DFT-r2SCAN run on rhombohedral SnIn₄HgS₈ (R3m) finished: hyperbolic bandwidth = 0.00 eV, ⟨ε2^inter⟩ (800–2500 nm) = 1.4
DFT-r2SCAN run on cubic InRhZrMg (F-43m) finished: calculated band gap Eg = 0.56 eV
r2SCAN+rVV10 run on Na2TlHgCl6 (R3) finished: abs(m_spin) on Tl (SOC) = 0.15 μ_B
r2SCAN+rVV10 run on monoclinic Tl₂GeCl₄F₂ (C2/m) finished: density of states effective mass for electrons = 1.6 m0, NC (300 K) = 5.2e+19 cm⁻³, energy difference between the first and second conduction bands = 1.82 eV, effective mass of holes = 1.3 m0, DOS effective mass m*_DOS (holes) = 5.0 m0, hole effective density of states (Nv) at 300 K = 2.8e+20 cm⁻³